Calculated properties

[a collision-limit estimate on r²SCAN-D4//PBE0-D3(BJ)] gas-phase reaction YCp3(thf) → YCp3 + THF, thf: tetrahydrofuran (remark: not checked against measurements; at the collision or kT/h limit): maximum possible log10 k∞ at 400 °C, k∞ in s⁻¹ = 13.1
[HSE06-D3(BJ)//r²SCAN+rVV10] α-cristobalite SiO2(101) slab terminated with F at an areal density of 4.9 nm⁻², etch step (*O)3SiF + ClF3(g) → (*O)2SiF2 + *OClF2 (ClF3 breaking the Si-O back bond), 1.63 nm² surface cell (remark: r2SCAN+rVV10 missed its lab check on barriers; a lower path may exist): activation energy E_a with respect to the adsorbed reactant state = 0.97 eV, relative TS energy (separated reactants = 0) = 0.74 eV, overall energy barrier (largest rise from any state to a later one) = 0.97 eV
[HSE06 on r²SCAN geometries] amorphous InGaZnO4 of low density (5.24 g/cm³), Ga atom (neighbours O at 1.85, 1.86, 1.88 and 1.91 Å; nearest metal Ga at 3.00 Å; 4.52 Å from the defect) at an O vacancy (charge +1; the missing O was bonded to 2 Ga and 1 Zn; nearest metals Ga at 1.6 Å, Ga at 1.8 Å, Zn at 2.0 Å, Zn at 3.1 Å and Ga at 3.7 Å) (remark: not checked against measurements; a learned potential made the glass; this method's Ga and In couplings were 30 to 70% too small in two measured radicals; the isotropic part lacks core polarization; this form is never the stable one in HSE06): ⁶⁹Ga isotropic hyperfine coupling constant = 48.9 MHz, gallium-69 principal hyperfine value of least magnitude = 44.9 MHz, intermediate-magnitude principal value of the ⁶⁹Ga hyperfine tensor = 45.3 MHz, largest-magnitude principal value of the ⁶⁹Ga hyperfine tensor = 56.4 MHz
[HSE06 on r²SCAN+rVV10 geometries] unsupported 3-cation-layer HfO2 (-111) slab cleaved from the monoclinic P21/c phase, equilibrium in-plane lattice, per-area values based on the as-cut area, adsorbate-free (remark: not checked against measurements): surface energy γ (mean of both faces) = 1.1 J/m², ΔE vs. bulk monoclinic (P21/c) = 490.7 meV per cation, absolute value of the vacuum-level discontinuity across the film = 0.00 eV
[DFT-LDA] rutile cell of 8 TiO2 formula units in which 2 Ga and 1 W occupy Ti sites, lowest-energy config. found, stress = 0, SG C2/m, ideal rutile axes a ≤ b (remark: the same calculation in r2SCAN+rVV10 missed its lab check; functionals disagree on whether it's polar; its symmetry isn't settled; undoped rutile TiO2 comes out much too soft): a-axis soft-mode frequency = 8 1/cm, soft-mode frequency (E ∥ b) = 8 1/cm, soft-mode frequency ω_s in the c direction = 129 1/cm, a-axis soft-mode contribution normalized to the a-axis ionic dielectric constant = 0.92, soft-mode dielectric strength normalised to the sum over all polar phonons (E ∥ b) = 0.92, fractional soft-mode contribution to ε_ion along c = 0.29
[LAK on r²SCAN geometries] amorphous In-Ga-Zn-O (In:Ga:Zn = 2:1:1), O atom (bonded to 2 In and 1 Ga; to 2 In, 1 Ga and 1 Zn without the defect; 1.73 Å from the defect) at interstitial H (charge +1; as a hydroxyl; nearest metals Zn at 2.5 Å, Ga at 2.5 Å, In at 2.6 Å, Ga at 2.7 Å and In at 2.8 Å) (remark: such values missed their lab check; a learned potential made the glass; the sign means little, as η is near 1): NQCC C_Q for ¹⁷O = 2.64 MHz
[B2GP-PLYP-D3(BJ)//ωB97X-D3(BJ)] dissociation of gaseous SeH(NH2) into SeH and NH2 (remark: not checked against measurements): ΔE_diss(0 K) = 2.27 eV
[optB88-vdW//rev-vdW-DF2] the reaction cyclo[C(CH2CH3)(O)CHCHCHCHCH]* → PhEt* + O* on Mo(321), PhEt: ethylbenzene (remark: not checked against measurements): ΔE_r (each adsorbed species calculated separately) = -1.50 eV